{"compound": "thermal atomic layer deposition of Ru on Ru(0001) from Ru(PF3)5 and O2, with Ru(PF3)5 dosed first", "system": "doses: 10 Pa for 2 s then 100 Pa for 10 s, with 5 s purges", "method": "a mean-field microkinetic model on optB88-vdW//rev-vdW-DF2 (worse than guessing on published processes)", "remark": "this model missed its lab check; self-limited growth, with solid RuO2 favoured", "net growth per cycle (GPC) of Ru at 300 °C [atoms/nm²]": 0.34}
{"compound": "thermal ALD of RuSi on Ru/Si-terminated CsCl-type RuSi(110) from Ru(acac)3, then SiCl4, then H2", "system": "doses: 10 Pa for 2 s then 100 Pa for 10 s then 100 Pa for 10 s, with 5 s purges, acac: acetylacetonate", "method": "a mean-field microkinetic model on r2SCAN+rVV10//rev-vdW-DF2 (worse than guessing on published processes)", "remark": "this model missed its lab check; the model has no sink for the precursor's carbon, so any that stays limits growth; some by-products' volatility is assumed; saturation is unsure, as dense layers rebuild the surface; self-limited growth, off the film's composition, with solid SiO2 favoured", "net growth per cycle (GPC) of Ru at 400 °C [atoms/nm²]": 0.28, "net growth per cycle (GPC) of Si at 400 °C [atoms/nm²]": 0.42}